Relaxed structures from a DFT study of interstitial Al at the Si core of the basal 30° Shockley partial in SiC (P63mc)

They can include metastable forms and reference structures, such as a clean host or a free molecule. Learned potentials proposed many of the starting structures, and made any amorphous part.

The defect in the dipole's cell (AlC448Si448, net moment 1 μB), relaxed in r2SCAN:
897
Lattice="19.1785 -20.1684 -0.681 18.2296 20.1684 0.7312 0 0 12.3107" pbc="T T T"
Si 11.867 0.264 0.043
C 24.273 -2.798 0.086
Si 20.799 -2.193 0.122
C 15.388 -0.33 0.079
C 17.274 -17.957 0.199
Si 20.838 -17.332 0.202
C 20.892 -5.353 0.241
Si 19.099 -4.728 0.226
C 19.038 -2.834 0.152
Si 15.485 -2.219 0.188
C 15.554 -15.435 0.285
C 20.889 -15.442 0.254
Si 19.115 -14.809 0.264
C 19.142 -12.914 0.293
C 24.503 -12.927 0.321
Si 15.586 -12.288 0.323
Si 20.926 -12.29 0.296
C 15.593 -10.404 0.323
C 20.932 -10.399 0.307
Si 17.369 -9.773 0.303
Si 22.714 -9.763 0.332
C 17.361 -7.88 0.284
C 22.704 -7.861 0.327
Si 15.581 -7.261 0.297
Si 20.916 -7.244 0.287
C 15.56 -5.376 0.268
Si 13.78 -4.756 0.308
Si 24.461 -4.682 0.275
C 13.737 -2.863 0.272
Si 10.249 -2.318 0.335
C 13.807 -12.903 0.358
C 10.259 -10.389 0.419
C 26.289 -10.405 0.399
Si 12.038 -9.774 0.371
C 12.034 -7.892 0.352
Si 10.254 -7.285 0.413
Si 26.287 -7.197 0.423
C 10.25 -5.413 0.419
C 26.287 -5.258 0.414
Si 28.072 -9.77 0.467
C 28.069 -7.856 0.503
Si 8.48 -4.784 0.494
C 8.487 -2.906 0.536
C 31.685 -5.356 0.625
Si 29.904 -4.713 0.585
Si 8.668 0.247 0.593
C 3.225 -2.845 0.673
C 29.949 -2.811 0.673
Si 5.002 -2.221 0.654
Si 31.772 -2.195 0.724
C 5.076 -0.327 0.753
Si 3.329 0.312 0.784
Si 35.43 0.321 0.849
C 31.897 -0.3 0.851
Si 30.161 0.348 0.915
C 3.428 2.203 0.88
Si 7.051 2.787 0.942
C 8.848 2.114 0.991
C 30.208 2.245 1.021
Si 33.743 2.845 0.965
C 7.091 4.684 1.002
Si 5.304 5.337 0.971
Si 28.483 2.971 1.11
C 28.49 4.826 1.146
Si 10.698 5.295 1.126
Si 32.019 5.375 1.064
C 10.691 7.209 1.132
Si 7.113 7.858 1.05
Si 26.708 5.427 1.214
C 26.71 7.304 1.216
Si 12.475 7.849 1.211
Si 28.488 7.907 1.16
C 12.469 9.748 1.225
Si 24.928 10.402 1.22
C 24.931 12.282 1.219
Al 25.033 0.426 1.321
C 24.989 2.374 1.262
Si 23.221 2.893 1.335
C 12.496 4.682 1.259
C 17.862 4.727 1.349
C 23.168 4.779 1.298
Si 16.075 5.349 1.323
Si 21.397 5.385 1.325
C 16.052 7.245 1.284
C 21.379 7.275 1.299
Si 17.828 7.876 1.302
Si 23.153 7.901 1.272
C 17.82 9.765 1.293
C 23.151 9.78 1.259
Si 14.253 10.386 1.269
Si 19.599 10.4 1.291
C 14.261 12.287 1.294
C 19.608 12.293 1.301
Si 12.481 12.916 1.269
Si 17.833 12.914 1.314
Si 23.161 12.91 1.268
C 17.86 14.804 1.35
C 23.178 14.792 1.302
Si 21.415 15.431 1.342
C 14.337 2.189 1.415
C 19.7 2.218 1.407
Si 12.522 2.785 1.351
Si 17.914 2.838 1.413
Si 16.09 15.436 1.356
C 16.143 17.332 1.419
Si 17.932 17.963 1.43
Si 26.962 -1.49 1.507
C 23.27 -0.318 1.493
Si 19.796 0.322 1.514
C 18.01 19.859 1.505
C 18.049 -0.321 1.562
Si 14.447 0.298 1.593
C 19.934 -17.959 1.727
Si 18.17 -17.329 1.746
C 16.386 -2.847 1.727
C 21.721 -2.831 1.692
Si 18.141 -2.209 1.679
Si 23.489 -2.159 1.664
C 12.659 -0.352 1.69
C 18.217 -15.44 1.797
Si 16.448 -14.806 1.824
Si 21.794 -14.816 1.803
C 21.82 -12.917 1.833
Si 18.253 -12.29 1.836
C 18.26 -10.403 1.841
Si 20.038 -9.769 1.842
C 14.694 -7.881 1.844
C 20.029 -7.873 1.827
Si 18.246 -7.254 1.816
C 18.222 -5.366 1.778
C 23.581 -5.329 1.823
Si 16.438 -4.739 1.789
Si 21.775 -4.718 1.777
Si 12.825 -2.234 1.804
C 16.472 -12.913 1.853
Si 12.925 -12.275 1.907
Si 23.607 -12.295 1.858
C 12.929 -10.398 1.902
C 23.611 -10.398 1.877
Si 14.703 -9.772 1.864
Si 25.395 -9.763 1.927
C 25.389 -7.85 1.944
Si 12.913 -7.266 1.88
Si 23.598 -7.231 1.87
C 12.893 -5.38 1.863
Si 11.113 -4.758 1.941
C 11.065 -2.832 1.949
Si 9.366 -9.773 1.967
C 9.364 -7.897 1.957
Si 7.591 -7.275 2.018
C 7.6 -5.4 2.043
Si 27.252 -4.729 2.008
Si 28.991 -7.256 2.063
C 29.025 -5.374 2.097
Si 5.841 -4.749 2.106
Si 7.666 -2.259 2.118
Si 32.597 -4.729 2.188
C 5.878 -2.856 2.167
Si 2.354 -2.209 2.224
C 7.827 -0.367 2.196
C 32.654 -2.828 2.265
Si 29.23 -2.211 2.317
Si 34.45 -2.203 2.288
C 2.425 -0.314 2.3
Si 0.673 0.319 2.326
Si 6.027 0.287 2.281
C 27.509 -2.949 2.351
C 34.535 -0.307 2.38
Si 32.779 0.328 2.418
Si 27.714 0.568 2.356
C 6.127 2.174 2.449
Si 4.346 2.819 2.436
C 29.345 -0.291 2.487
C 32.851 2.218 2.501
C 4.395 4.712 2.493
Si 9.78 2.726 2.621
Si 31.099 2.863 2.563
C 9.791 4.644 2.629
C 31.128 4.751 2.608
Si 8.001 5.308 2.565
C 8.009 7.219 2.594
C 27.624 2.373 2.683
Si 29.372 5.419 2.678
C 29.378 7.296 2.691
Si 9.794 7.845 2.661
C 9.791 9.75 2.693
C 25.817 9.78 2.75
Si 25.847 2.936 2.77
C 25.835 4.808 2.78
Si 13.394 5.327 2.8
Si 24.055 5.402 2.821
C 13.376 7.228 2.765
C 18.721 7.256 2.846
C 24.044 7.287 2.808
Si 15.156 7.863 2.813
Si 20.493 7.886 2.839
Si 25.819 7.906 2.763
C 15.148 9.755 2.812
C 20.487 9.772 2.827
Si 11.579 10.379 2.759
Si 16.929 10.392 2.832
Si 22.264 10.404 2.804
C 11.589 12.278 2.793
C 16.939 12.289 2.849
C 22.271 12.292 2.809
Si 15.162 12.911 2.843
Si 20.5 12.915 2.841
C 11.605 2.135 2.894
C 22.351 2.229 2.893
Si 15.236 2.823 2.942
Si 20.574 2.848 2.929
C 15.189 4.712 2.863
C 20.525 4.738 2.876
Si 18.744 5.361 2.88
C 15.191 14.804 2.881
C 20.522 14.802 2.875
Si 18.756 15.435 2.898
C 26.202 -0.404 2.969
Si 22.43 0.328 2.998
C 17.032 2.206 2.962
C 18.803 17.329 2.958
C 15.396 -0.335 3.123
C 20.68 -0.311 3.079
Si 17.141 0.311 3.075
C 19.042 -2.836 3.232
Si 20.806 -2.198 3.201
C 17.275 -17.957 3.277
Si 20.839 -17.333 3.278
C 20.889 -15.443 3.332
Si 19.115 -14.81 3.341
C 15.56 -5.377 3.342
C 20.892 -5.359 3.322
Si 19.1 -4.73 3.305
C 13.738 -2.868 3.329
C 24.487 -2.82 3.271
Si 15.485 -2.223 3.252
Si 11.788 0.254 3.291
C 15.555 -15.435 3.363
C 13.808 -12.903 3.436
C 19.142 -12.914 3.37
C 24.5 -12.926 3.399
Si 15.586 -12.288 3.399
Si 20.926 -12.291 3.373
C 15.593 -10.404 3.398
C 20.932 -10.4 3.384
Si 12.038 -9.773 3.447
Si 17.369 -9.773 3.379
Si 22.714 -9.766 3.409
C 12.034 -7.892 3.429
C 17.361 -7.881 3.36
C 22.706 -7.864 3.404
Si 15.582 -7.262 3.373
Si 20.916 -7.248 3.366
Si 13.781 -4.758 3.38
Si 24.487 -4.723 3.37
C 10.259 -10.387 3.497
C 26.289 -10.409 3.476
Si 28.076 -9.782 3.546
Si 10.254 -7.286 3.481
Si 26.287 -7.244 3.507
C 10.248 -5.416 3.489
C 26.289 -5.351 3.5
C 28.076 -7.875 3.581
Si 8.477 -4.79 3.583
C 8.474 -2.917 3.646
Si 10.227 -2.317 3.595
Si 26.298 -2.299 3.585
C 31.703 -5.369 3.709
Si 29.934 -4.728 3.679
C 3.225 -2.844 3.745
Si 5.003 -2.221 3.723
C 30.066 -2.832 3.832
Si 31.826 -2.193 3.847
C 5.085 -0.327 3.796
Si 3.333 0.312 3.841
Si 8.593 0.262 3.842
Si 35.434 0.321 3.93
C 31.899 -0.295 3.963
Si 30.149 0.36 4.035
C 3.43 2.202 3.954
Si 7.037 2.802 4.027
Si 33.745 2.846 4.044
Si 5.3 5.341 4.049
C 8.812 2.138 4.088
C 30.218 2.246 4.113
C 7.082 4.694 4.081
Si 32.021 5.376 4.142
Si 7.112 7.856 4.128
C 10.215 -0.507 4.158
Si 28.484 2.931 4.215
C 28.491 4.804 4.228
Si 10.699 5.294 4.201
C 10.692 7.208 4.208
Si 28.49 7.91 4.239
C 25.016 2.218 4.326
C 12.502 4.687 4.33
Si 26.716 5.423 4.296
C 26.713 7.301 4.296
Si 12.475 7.846 4.291
Si 23.156 7.898 4.349
C 12.471 9.744 4.307
C 23.151 9.778 4.336
Si 14.256 10.382 4.348
Si 24.928 10.402 4.296
C 24.931 12.284 4.295
Si 12.489 12.907 4.347
Si 23.161 12.91 4.343
Si 25.126 0.312 4.435
Si 12.535 2.795 4.422
Si 23.229 2.849 4.403
C 17.861 4.725 4.427
C 23.189 4.744 4.374
Si 16.074 5.347 4.401
Si 21.408 5.369 4.401
C 16.052 7.243 4.362
C 21.387 7.263 4.376
Si 17.828 7.874 4.379
C 17.82 9.764 4.371
Si 19.599 10.399 4.368
C 14.267 12.281 4.374
C 19.608 12.292 4.379
Si 17.834 12.913 4.393
C 17.862 14.803 4.429
C 23.178 14.793 4.375
Si 16.094 15.435 4.435
Si 21.415 15.432 4.417
C 23.367 -0.309 4.54
C 14.353 2.191 4.487
C 19.696 2.216 4.484
Si 17.91 2.836 4.49
C 16.148 17.331 4.501
Si 17.935 17.963 4.509
C 18.028 -0.32 4.642
Si 19.782 0.32 4.592
C 18.013 19.858 4.586
C 12.842 -0.367 4.745
Si 14.53 0.297 4.654
C 19.938 -17.96 4.805
Si 18.172 -17.33 4.824
C 16.375 -2.844 4.804
C 21.732 -2.828 4.759
Si 18.134 -2.209 4.754
Si 23.503 -2.192 4.752
C 18.218 -15.44 4.875
Si 16.449 -14.805 4.903
Si 21.79 -14.813 4.881
C 16.471 -12.912 4.931
C 21.817 -12.916 4.911
Si 18.252 -12.291 4.914
Si 23.605 -12.298 4.936
C 18.259 -10.403 4.918
Si 14.708 -9.777 4.942
Si 20.038 -9.771 4.92
C 14.705 -7.894 4.921
C 20.027 -7.875 4.905
Si 18.244 -7.254 4.894
C 12.926 -5.419 4.94
C 18.218 -5.366 4.855
C 23.582 -5.348 4.907
Si 16.432 -4.738 4.867
Si 21.781 -4.725 4.852
Si 12.869 -2.261 4.876
Si 12.927 -12.273 4.984
C 12.93 -10.396 4.979
C 23.608 -10.403 4.956
Si 9.367 -9.769 5.045
Si 25.393 -9.774 5.01
C 9.366 -7.889 5.035
C 25.385 -7.869 5.029
Si 12.93 -7.286 4.957
Si 23.597 -7.242 4.952
Si 11.153 -4.838 5.014
C 11.164 -3.009 5.017
Si 7.59 -7.277 5.097
Si 28.977 -7.248 5.139
C 7.592 -5.404 5.124
Si 27.21 -4.715 5.059
C 27.247 -2.799 5.101
C 28.996 -5.346 5.173
Si 5.831 -4.755 5.184
C 5.846 -2.869 5.246
Si 7.603 -2.251 5.2
Si 32.608 -4.731 5.271
Si 2.362 -2.209 5.302
Si 29.076 -2.167 5.308
C 7.615 -0.358 5.297
C 32.69 -2.836 5.364
Si 34.468 -2.203 5.379
C 2.444 -0.313 5.377
Si 0.683 0.317 5.404
Si 5.93 0.303 5.372
C 29.189 -0.273 5.53
C 34.548 -0.307 5.461
Si 32.797 0.332 5.496
C 6.102 2.188 5.53
Si 4.335 2.831 5.516
C 32.858 2.222 5.582
Si 31.106 2.868 5.644
C 4.389 4.719 5.572
Si 8.003 5.308 5.642
Si 9.799 2.739 5.689
C 9.797 4.651 5.707
C 31.132 4.754 5.687
Si 29.377 5.423 5.749
C 8.009 7.218 5.672
Si 9.795 7.842 5.741
C 27.599 2.366 5.754
Si 25.841 2.916 5.848
C 25.824 4.79 5.844
C 13.375 7.225 5.845
C 29.381 7.298 5.766
Si 25.819 7.909 5.838
C 9.792 9.746 5.774
C 25.817 9.783 5.826
Si 11.576 10.382 5.837
C 10.243 -0.516 5.897
C 15.187 4.712 5.944
Si 13.392 5.323 5.881
Si 24.053 5.398 5.897
C 18.722 7.255 5.923
C 24.044 7.284 5.883
Si 15.155 7.862 5.891
Si 20.495 7.884 5.914
C 15.148 9.754 5.892
C 20.488 9.77 5.903
Si 16.93 10.391 5.91
Si 22.264 10.404 5.88
C 11.581 12.287 5.87
C 16.94 12.287 5.928
C 22.272 12.293 5.886
Si 15.164 12.909 5.922
Si 20.5 12.915 5.918
C 25.959 -0.302 5.998
C 11.636 2.153 5.953
C 17.027 2.206 6.042
C 22.358 2.226 5.967
Si 15.23 2.822 6.022
Si 20.574 2.847 6.002
C 20.528 4.736 5.952
Si 18.745 5.36 5.956
C 15.197 14.8 5.962
C 20.525 14.802 5.953
Si 18.758 15.436 5.977
C 18.808 17.33 6.038
C 20.697 -0.312 6.136
Si 22.449 0.332 6.069
Si 27.602 0.546 6.116
C 15.384 -0.33 6.233
Si 11.866 0.264 6.198
Si 17.132 0.312 6.171
C 19.042 -2.835 6.302
C 24.433 -2.809 6.345
Si 15.481 -2.219 6.34
Si 20.807 -2.2 6.271
C 17.277 -17.956 6.356
Si 20.838 -17.333 6.358
C 15.556 -15.433 6.442
C 20.889 -15.443 6.41
Si 19.115 -14.81 6.419
C 19.141 -12.915 6.448
C 17.36 -7.881 6.439
Si 20.915 -7.248 6.443
C 15.558 -5.377 6.422
C 20.891 -5.357 6.396
Si 19.099 -4.73 6.38
Si 24.473 -4.709 6.449
C 13.735 -2.863 6.426
Si 26.212 -2.145 6.446
C 13.808 -12.902 6.514
C 24.502 -12.93 6.477
Si 15.586 -12.288 6.478
Si 20.925 -12.292 6.451
C 15.593 -10.404 6.478
C 20.931 -10.401 6.463
Si 12.038 -9.773 6.526
Si 17.369 -9.773 6.458
Si 22.712 -9.768 6.488
C 12.034 -7.892 6.508
C 22.702 -7.868 6.484
Si 15.581 -7.262 6.451
Si 13.778 -4.756 6.463
Si 10.249 -2.318 6.49
C 10.259 -10.389 6.574
C 26.289 -10.412 6.557
Si 28.073 -9.778 6.624
Si 10.254 -7.285 6.568
Si 26.283 -7.234 6.58
C 10.25 -5.413 6.574
C 26.278 -5.328 6.565
Si 8.48 -4.784 6.649
C 28.07 -7.867 6.658
Si 29.911 -4.709 6.744
C 8.486 -2.906 6.691
Si 8.667 0.247 6.748
C 31.687 -5.357 6.782
C 3.225 -2.844 6.829
C 29.97 -2.811 6.833
Si 5.002 -2.221 6.81
Si 31.781 -2.195 6.891
C 5.077 -0.327 6.908
Si 3.33 0.312 6.94
C 31.893 -0.298 7.014
Si 35.435 0.322 7.01
C 3.428 2.202 7.035
Si 30.152 0.343 7.082
C 8.848 2.114 7.147
Si 7.051 2.786 7.098
Si 33.747 2.847 7.124
Si 5.304 5.336 7.126
C 30.206 2.242 7.179
C 7.091 4.684 7.158
Si 32.021 5.377 7.221
Si 7.113 7.854 7.207
Si 28.482 2.973 7.279
C 28.493 4.829 7.299
Si 10.698 5.294 7.282
C 10.691 7.208 7.289
Si 28.49 7.907 7.314
C 24.992 2.26 7.416
C 12.496 4.682 7.415
Si 26.712 5.427 7.364
C 16.052 7.245 7.44
C 26.711 7.303 7.366
Si 12.474 7.849 7.369
Si 23.154 7.899 7.425
C 12.469 9.748 7.385
C 17.821 9.764 7.449
C 23.151 9.779 7.412
Si 14.253 10.385 7.426
Si 19.599 10.399 7.445
Si 24.927 10.402 7.374
C 24.931 12.283 7.374
Si 12.481 12.916 7.424
Si 23.161 12.91 7.423
Si 25.053 0.362 7.516
Si 12.522 2.784 7.507
Si 23.215 2.87 7.487
C 17.862 4.727 7.502
C 23.18 4.757 7.452
Si 16.075 5.349 7.478
Si 21.401 5.375 7.48
C 21.384 7.267 7.455
Si 17.828 7.876 7.456
C 14.261 12.286 7.451
C 19.609 12.292 7.456
Si 17.834 12.913 7.471
C 17.863 14.803 7.508
C 23.178 14.792 7.457
Si 16.095 15.435 7.516
Si 21.415 15.431 7.498
C 23.322 -0.292 7.635
C 14.337 2.189 7.571
C 19.696 2.218 7.556
Si 17.91 2.838 7.565
C 16.155 17.331 7.587
Si 17.938 17.963 7.592
C 18.043 -0.321 7.709
Si 14.445 0.298 7.748
Si 19.787 0.323 7.659
C 18.015 19.859 7.664
C 21.712 -2.823 7.836
Si 18.131 -2.21 7.825
Si 23.478 -2.176 7.823
C 12.657 -0.352 7.845
C 19.936 -17.959 7.884
Si 18.172 -17.328 7.903
C 18.219 -5.367 7.93
Si 16.435 -4.74 7.942
Si 21.773 -4.72 7.929
C 16.38 -2.848 7.877
C 18.218 -15.439 7.953
Si 16.449 -14.805 7.981
Si 21.794 -14.816 7.958
C 16.472 -12.913 8.009
C 21.819 -12.918 7.989
Si 18.252 -12.291 7.992
Si 23.606 -12.297 8.013
C 18.259 -10.403 7.996
C 23.609 -10.401 8.034
Si 14.703 -9.771 8.02
Si 20.037 -9.77 7.997
C 14.694 -7.881 8
C 20.027 -7.875 7.982
Si 12.913 -7.266 8.035
Si 18.244 -7.255 7.97
Si 23.593 -7.237 8.029
C 12.893 -5.38 8.018
C 23.574 -5.34 7.983
C 27.214 -2.729 8.012
Si 12.824 -2.234 7.958
Si 12.925 -12.274 8.062
C 12.929 -10.397 8.057
Si 9.366 -9.772 8.122
Si 25.393 -9.768 8.087
C 9.364 -7.897 8.112
C 25.384 -7.859 8.103
Si 11.113 -4.758 8.096
Si 27.191 -4.665 8.103
C 11.064 -2.832 8.104
Si 7.591 -7.275 8.173
Si 28.968 -7.23 8.216
C 7.6 -5.4 8.199
C 28.979 -5.322 8.244
Si 5.841 -4.749 8.262
Si 32.591 -4.725 8.346
C 5.879 -2.856 8.322
Si 7.666 -2.259 8.273
C 32.646 -2.828 8.426
Si 2.356 -2.208 8.381
Si 29.058 -2.159 8.354
Si 34.446 -2.202 8.449
C 7.827 -0.367 8.352
Si 6.028 0.287 8.437
C 2.426 -0.313 8.457
C 34.532 -0.306 8.537
Si 0.676 0.319 8.483
Si 27.621 0.558 8.473
C 29.264 -0.288 8.623
Si 32.774 0.33 8.574
C 6.127 2.174 8.605
Si 4.346 2.819 8.591
C 4.396 4.712 8.649
C 32.85 2.22 8.657
Si 31.096 2.864 8.719
Si 8.001 5.307 8.722
C 27.609 2.377 8.836
Si 9.78 2.726 8.777
C 9.791 4.644 8.785
C 31.128 4.752 8.763
Si 29.371 5.42 8.834
C 8.009 7.219 8.751
C 29.378 7.298 8.846
Si 9.794 7.846 8.819
Si 25.842 2.953 8.921
C 25.829 4.817 8.914
C 13.376 7.229 8.922
Si 25.819 7.909 8.914
C 9.789 9.751 8.851
C 25.817 9.782 8.903
Si 11.572 10.388 8.915
C 11.573 12.297 8.947
C 26.013 -0.231 9.042
C 11.605 2.135 9.05
C 22.337 2.242 9.043
C 15.189 4.713 9.018
C 20.52 4.743 9.031
Si 13.394 5.327 8.956
Si 18.74 5.364 9.034
Si 24.05 5.409 8.975
C 18.719 7.257 9
C 24.042 7.291 8.961
Si 15.155 7.864 8.969
Si 20.492 7.888 8.992
C 15.147 9.757 8.969
C 20.487 9.773 8.98
Si 16.929 10.393 8.987
Si 22.264 10.405 8.958
C 16.937 12.29 9.005
C 22.271 12.292 8.964
Si 15.159 12.913 8.999
Si 20.5 12.915 8.996
C 15.187 14.806 9.038
C 20.523 14.801 9.031
Si 22.403 0.349 9.15
C 17.032 2.207 9.116
Si 15.235 2.824 9.097
Si 20.562 2.855 9.08
Si 18.758 15.435 9.055
C 18.807 17.329 9.118
C 20.666 -0.308 9.212
Si 17.139 0.311 9.228
Si 20.77 -2.195 9.338
C 15.395 -0.335 9.277
C 17.275 -17.956 9.432
Si 20.84 -17.333 9.434
C 19.019 -2.836 9.376
C 24.422 -2.781 9.398
Si 15.484 -2.223 9.406
Si 26.214 -2.094 9.401
Si 11.788 0.254 9.447
C 15.555 -15.434 9.518
C 20.89 -15.443 9.488
Si 19.116 -14.809 9.497
C 19.142 -12.914 9.526
Si 20.926 -12.291 9.529
C 20.931 -10.4 9.54
Si 17.369 -9.773 9.535
C 17.361 -7.88 9.515
Si 15.581 -7.262 9.529
Si 20.913 -7.248 9.52
C 15.56 -5.377 9.497
C 20.886 -5.358 9.472
Si 13.78 -4.758 9.536
Si 19.093 -4.73 9.457
Si 24.469 -4.691 9.518
C 13.737 -2.868 9.483
C 13.807 -12.903 9.591
C 24.501 -12.925 9.555
Si 15.586 -12.288 9.554
C 15.593 -10.404 9.553
C 26.289 -10.405 9.634
Si 12.038 -9.773 9.602
Si 22.713 -9.767 9.565
C 12.034 -7.891 9.585
C 22.701 -7.867 9.561
Si 10.254 -7.286 9.637
Si 26.282 -7.213 9.65
C 10.248 -5.416 9.644
C 26.274 -5.301 9.626
C 10.259 -10.386 9.653
Si 28.072 -9.77 9.7
C 28.066 -7.856 9.734
Si 8.477 -4.79 9.738
Si 29.895 -4.698 9.821
C 8.474 -2.917 9.802
Si 10.228 -2.317 9.751
C 31.675 -5.351 9.859
C 3.227 -2.844 9.901
C 29.932 -2.802 9.909
Si 5.004 -2.221 9.879
Si 31.751 -2.187 9.967
C 5.086 -0.327 9.952
Si 3.334 0.312 9.997
Si 8.593 0.262 9.998
C 31.867 -0.292 10.102
Si 35.432 0.321 10.084
C 3.431 2.202 10.11
Si 30.11 0.357 10.166
C 8.812 2.138 10.243
Si 7.037 2.802 10.183
Si 33.744 2.847 10.199
C 7.083 4.694 10.237
Si 5.301 5.342 10.205
C 10.216 -0.507 10.314
C 30.205 2.245 10.258
Si 32.02 5.376 10.297
Si 7.112 7.859 10.285
Si 28.47 2.93 10.364
C 28.485 4.806 10.381
Si 10.7 5.295 10.356
Si 26.712 5.43 10.444
C 10.692 7.21 10.365
C 26.712 7.307 10.445
Si 12.474 7.85 10.446
Si 28.489 7.911 10.393
Si 25.03 0.487 10.483
C 24.965 2.347 10.459
C 12.502 4.687 10.486
C 23.167 4.78 10.529
C 16.051 7.245 10.517
C 21.379 7.276 10.532
Si 17.827 7.877 10.534
Si 23.152 7.903 10.504
C 12.467 9.752 10.461
C 17.82 9.766 10.526
C 23.151 9.782 10.491
Si 14.251 10.388 10.503
Si 19.599 10.401 10.523
Si 24.928 10.403 10.451
C 14.257 12.29 10.528
C 19.608 12.293 10.534
C 24.932 12.284 10.45
Si 12.475 12.922 10.502
Si 17.833 12.914 10.548
Si 23.162 12.91 10.498
C 23.178 14.793 10.53
C 14.354 2.191 10.643
C 19.695 2.22 10.639
Si 12.535 2.795 10.578
Si 17.909 2.837 10.646
Si 23.197 2.9 10.558
C 17.86 4.727 10.581
Si 16.073 5.348 10.556
Si 21.394 5.387 10.558
C 17.86 14.804 10.584
Si 16.09 15.437 10.59
Si 21.416 15.432 10.573
C 23.309 -0.266 10.673
Si 19.778 0.323 10.745
C 16.144 17.332 10.656
Si 17.932 17.963 10.666
C 18.011 19.859 10.741
Si 23.396 -2.157 10.841
C 18.026 -0.319 10.794
Si 14.532 0.297 10.81
C 21.663 -2.82 10.886
Si 18.13 -2.208 10.909
C 12.844 -0.367 10.901
C 19.938 -17.96 10.961
Si 18.172 -17.33 10.979
C 18.218 -15.44 11.03
Si 21.791 -14.811 11.037
Si 18.243 -7.253 11.049
C 18.217 -5.364 11.011
Si 16.431 -4.738 11.022
Si 21.768 -4.716 11.001
C 16.373 -2.843 10.96
C 27.171 -2.725 11.012
Si 12.87 -2.261 11.033
Si 16.448 -14.805 11.058
C 16.471 -12.912 11.087
C 21.819 -12.914 11.067
Si 12.925 -12.274 11.139
Si 18.252 -12.29 11.069
Si 23.607 -12.294 11.092
C 12.929 -10.396 11.135
C 18.259 -10.402 11.074
C 23.611 -10.396 11.112
Si 14.708 -9.777 11.097
Si 20.037 -9.769 11.075
C 14.705 -7.894 11.077
C 20.027 -7.873 11.061
Si 12.93 -7.286 11.113
Si 23.594 -7.231 11.101
C 12.927 -5.419 11.096
C 23.574 -5.339 11.052
Si 9.367 -9.768 11.201
Si 25.395 -9.758 11.164
C 9.367 -7.889 11.191
C 25.389 -7.841 11.18
Si 11.153 -4.838 11.17
Si 27.176 -4.639 11.174
C 11.165 -3.009 11.173
Si 7.59 -7.277 11.252
Si 28.964 -7.221 11.293
C 7.592 -5.404 11.279
C 28.968 -5.312 11.322
Si 5.832 -4.755 11.34
Si 32.591 -4.727 11.419
C 5.846 -2.869 11.402
Si 7.604 -2.251 11.355
Si 29.003 -2.135 11.441
C 32.646 -2.83 11.491
Si 2.361 -2.209 11.457
Si 34.444 -2.202 11.52
C 7.616 -0.358 11.453
C 2.444 -0.313 11.533
Si 5.931 0.303 11.528
C 34.537 -0.307 11.609
Si 0.682 0.318 11.558
Si 32.784 0.33 11.638
C 29.183 -0.255 11.675
C 6.103 2.188 11.685
C 32.852 2.221 11.732
Si 4.336 2.831 11.672
C 4.389 4.72 11.727
Si 9.799 2.739 11.844
Si 31.099 2.865 11.79
C 31.128 4.753 11.84
Si 8.003 5.309 11.798
C 8.009 7.22 11.828
C 25.885 -0.115 11.915
C 27.585 2.37 11.911
C 9.797 4.651 11.862
Si 29.371 5.422 11.903
C 29.378 7.298 11.921
Si 9.794 7.847 11.896
C 9.789 9.754 11.927
Si 25.823 2.953 12.007
C 25.825 4.823 11.993
Si 13.392 5.324 12.036
C 13.375 7.226 11.999
C 24.041 7.296 12.039
Si 15.155 7.863 12.046
Si 25.819 7.91 11.993
C 15.147 9.757 12.045
C 25.818 9.784 11.982
Si 11.571 10.391 11.992
Si 22.264 10.406 12.037
C 11.57 12.301 12.026
C 22.272 12.294 12.042
Si 25.867 -1.948 12.072
C 10.243 -0.516 12.053
C 11.636 2.153 12.109
C 22.354 2.243 12.128
C 15.187 4.712 12.099
C 20.522 4.743 12.109
Si 18.742 5.363 12.112
Si 24.047 5.414 12.054
C 18.719 7.258 12.078
Si 20.491 7.891 12.071
C 20.487 9.776 12.059
Si 16.929 10.393 12.065
C 16.937 12.29 12.082
Si 15.159 12.913 12.076
Si 20.5 12.916 12.074
C 15.187 14.805 12.113
C 20.524 14.803 12.108
Si 18.757 15.436 12.131
Si 22.435 0.341 12.239
Si 27.568 0.527 12.219
C 17.03 2.207 12.2
Si 15.232 2.822 12.179
Si 20.573 2.852 12.162
C 18.807 17.331 12.192
C 20.683 -0.306 12.291
Si 17.137 0.312 12.329
